ordered Hf₀.₅Zr₀.₅O₂ [Cmmm], +1.5% shear strain between [100] and [001]; DFT-PBEsol; hole effective mass (harmonic mean over directions): 1.947 mₑ; ΔE vs. the undeformed cell: 0.914 meV/atom; τ: 1.549 GPa
AgBiTe₂ (silver bismuth telluride) [I-42d]; TM; hole effective mass (harmonic mean over directions): 0.705 mₑ
ordered Sr₂Sn₀.₅Ge₀.₅O₄ [Cmmm]; DFT-r2SCAN (remark: doubtful); hole effective mass (harmonic mean over directions): 1.488 mₑ
LaInSeTe [R3m]; DFT-r2SCAN; hole effective mass (harmonic mean over directions): 0.274 mₑ; shear modulus (VRH average): 16.06 GPa; E_VRH: 40.49 GPa; elastic stiffness c11: 55.07 GPa; elastic stiffness c12: 16.75 GPa
NaHg2AlS4 [I-42m]; DFT-PBEsol; hole effective mass (harmonic mean over directions): 0.616 mₑ
SnGeSTe [Pm], -1.5% uniaxial strain along [010]; rev-vdW-DF2 (remark: doubtful: the gap is so narrow that the bands may be inverted); hole effective mass (harmonic mean over directions): 0.256 mₑ
Na2ZnBr4 [Cmmm], -1% biaxial strain in the (001) plane; DFT-HSE06 (remark: doubtful); hole effective mass (harmonic mean over directions): 3.690 mₑ
Sr₃Al₂O₆ (tristrontium aluminate) [I4/mmm], +2.4% biaxial strain in the (100) plane; MS0; hole effective mass (harmonic mean over directions): 1.114 mₑ
Mg8SeTe7 [Pmm2], +3% uniaxial strain along [010]; SCAN; hole effective mass (harmonic mean over directions): 0.481 mₑ; ΔE vs. the undeformed cell: 3.348 meV/atom; applied uniaxial stress (σ > 0 for tension): 1.106 GPa
C₂₈H₁₂F₄N₄O₂S₂ [P-1], at 4 GPa; PBEsol+D3 (remark: doubtful); hole effective mass (harmonic mean over directions): 1.006 mₑ
tetragonal scheelite bismuth vanadate, -0.8% biaxial strain in the (001) plane; r2SCAN+SOC; hole effective mass (harmonic mean over directions): 1.195 mₑ; ΔE vs. the undeformed cell: 1.162 meV/atom; direction-averaged in-plane stress σip (positive for tension): -1.847 GPa
Al7N2P2As3 [Cm], on the lattice of Ga7N2P2As3; DFT-r2SCAN; hole effective mass (harmonic mean over directions): 0.431 mₑ